Computed values

crystal, symmetry, functional, result
GaBiSe3, "P21/m, No. 11", DFT-PBEsol, heat of formation -0.38 eV/atom
Zn2BaSb2, "P-3m1, No. 164", DFT-PBEsol, V/N 28.1 A^3/atom